Calculated properties

We ran transition-state theory on optB88-vdW//r²SCAN+rVV10 on the reaction N-H* + SiMe2(nBu)(NMe2) → N-SiMe2(nBu)* + HNMe2 (SiMe2(nBu)(NMe2) = butyl(dimethylamino)dimethylsilane) on amorphous Si₃N₄ with 4.3×10¹⁴ cm⁻² NH₂ and 4.3×10¹⁴ cm⁻² NH (cell footprint 2.33 nm², gas pressure set to 10 Pa) (remark: r2SCAN+rVV10 missed its lab check on sticking probabilities; its edge-sharing tetrahedra may be unusually reactive; one patch of a glass that a learned potential made; the slab has a lower form) and found that its Arrhenius Ea of the reaction from the adsorbed state at 250 °C is 1.34 eV, its common logarithm of the forward reaction rate coefficient (per second, from the adsorbed state) at 250 °C is -1.6, its lg(k_rev/s⁻¹), T = 250 °C is -3.3 and its decadic logarithm of the reaction probability per incident molecule at 250 °C is -11.8. When the reaction O-H* + WF6 → O-WF5* + HF at a full inhibitor layer of (dimethylamino)trimethylsilane (bound by SiMe3(NMe2) + H* → SiC3H9* + C2H7N; 2.8 per nm²), less one molecule per cell, on amorphous SiO₂ with 4.1 OH/nm² (cell footprint 1.45 nm², gas pressure set to 10 Pa) is calculated with transition-state theory on HSE06-D3(BJ)//r²SCAN+rVV10 (remark: not checked against measurements; one patch of a glass that a learned potential made; the slab has a lower form; with estimated vibrations), the Arrhenius Ea of the reaction from the adsorbed state at 400 °C is 1.07 eV, the common logarithm of the forward reaction rate coefficient (per second, from the adsorbed state) at 400 °C is 3.5, the lg(k_rev/s⁻¹), T = 400 °C is 9.1 and the decadic logarithm of the reaction probability per incident molecule at 400 °C is -9.6.